Calculated properties

zincblende GaAs, B_Ga-V_Ga associate, charge -2, spin 1/2, about Cs symmetry, nucleus: Ga with 4 As at 2.44 to 2.50 Å, 2.5 Å from the atom with the most spin, mean of 2 alike
functional: HSE06 hybrid DFT
remark: the isotropic part lacks core polarization
smallest-magnitude principal value of the ⁶⁹Ga hyperfine tensor: -36.8 MHz
⁶⁹Ga A-tensor eigenvalue of intermediate magnitude: -46.2 MHz
gallium-69 hyperfine parameter along the principal axis of strongest coupling: -49.7 MHz

rutile SnO2 (space group P4_2/mnm, tetragonal), Al_Sn-Ga_Sn associate, charge -1, spin 1/2, about Cs symmetry, nucleus: Ga with 6 O at 1.95 to 2.23 Å, part of the defect, 2.23 Å from the atom with the most spin
functional: HSE06 hybrid DFT
remark: the isotropic part lacks core polarization
smallest-magnitude principal value of the ⁶⁹Ga hyperfine tensor: -27.7 MHz
⁶⁹Ga A-tensor eigenvalue of intermediate magnitude: -28.4 MHz
gallium-69 hyperfine parameter along the principal axis of strongest coupling: -29.7 MHz

wurtzite GaN (space group P63mc), Ca on Ga's site next to Ca on Ga's site, charge -1, spin 1/2, about Cs symmetry, nucleus: Ga with 4 N at 1.94 to 1.95 Å, 4.49 Å from the atom with the most spin, mean of 2 alike
functional: HSE06 hybrid DFT
remark: the isotropic part lacks core polarization
smallest-magnitude principal value of the ⁶⁹Ga hyperfine tensor: -2.74 MHz
⁶⁹Ga A-tensor eigenvalue of intermediate magnitude: -3.36 MHz
gallium-69 hyperfine parameter along the principal axis of strongest coupling: -3.50 MHz

beta-Ga2O3 (space group C2/m), Al on Ga's site next to Li on Ga's site, charge -1, spin 1/2, on the Ga site with 4 O at a mean 1.84 Å and the Ga site with 6 O at a mean 2.00 Å, about C1 symmetry, nucleus: Ga with 6 O at 1.84 to 2.15 Å, 4.28 Å from the atom with the most spin
functional: HSE06 hybrid DFT
remark: the isotropic part lacks core polarization
smallest-magnitude principal value of the ⁶⁹Ga hyperfine tensor: -2.71 MHz
⁶⁹Ga A-tensor eigenvalue of intermediate magnitude: -3.23 MHz
gallium-69 hyperfine parameter along the principal axis of strongest coupling: -3.47 MHz

zinc-blende GaP (space group F-43m), Te on P's site next to a vacancy of Ga, charge -1, spin 1/2, about Cs symmetry, nucleus: Ga with 4 P at 2.35 to 2.38 Å, 2.35 Å from the atom with the most spin
functional: HSE06 hybrid DFT
remark: the isotropic part lacks core polarization
smallest-magnitude principal value of the ⁶⁹Ga hyperfine tensor: -45.2 MHz
⁶⁹Ga A-tensor eigenvalue of intermediate magnitude: -47.8 MHz
gallium-69 hyperfine parameter along the principal axis of strongest coupling: -51.0 MHz